At the GGA-PBEsol level, Ti2Ag5 [R-3m] (at 3 GPa) shows a density of states within about 0.2 eV of the Fermi energy of 0.581 states/eV per atom.
According to r²SCAN, orthorhombic GaZn2Pd4Mg [Amm2, No. 38] has a crystal density of 9.344 g/cm3, an average distance from each atom to its closest neighbor of 2.651 Å, an a-axis lattice constant of 6.858 Å, a lattice constant b of 5.813 Å and a unit-cell edge length c of 17.40 Å.
According to HISS, triclinic C10H14O4Pt [P-1, No. 2] (at 4 gigapascals) has a conduction-band effective mass of 2.33 m_0.
According to AM05, trigonal RhLiCs2F6 [P-3m1, No. 164] has a theoretical minimum direct band gap of 2.207 eV.
According to r2SCAN+D3(BJ), monoclinic C4Br6 [C2/m, No. 12] has a crystal density of 2.801 g/cm3, an average distance from each atom to its closest neighbor of 1.702 Å, an a-axis lattice constant of 9.210 Å, a lattice constant b of 12.12 Å, a unit-cell edge length c of 5.997 Å and a β (conventional cell) of 111.0 °.
At the MACE-MPA-0 (machine-learned potential) level, wurtzite-stannite Cu2HgGeS4 [Pmn21] (+0.75% biaxial strain in the (010) plane) shows a strain energy Es of 0.732 meV/atom and an avg. in-plane stress (+ = tension) of 0.758 GPa.
According to r²SCAN, Cd6TiO8 [Fm-3m] has a mh* (harmonic average over directions) of 0.890 m_0.
According to PET-OMAD-S (machine-learned potential), trigonal Pt2RhRu5 [P3m1, No. 156] (+1.5% strain applied along the [11-20] axis) has a strain energy Es of 3.856 meV/atom and a σ (uniaxial, tension positive) of 5.811 GPa.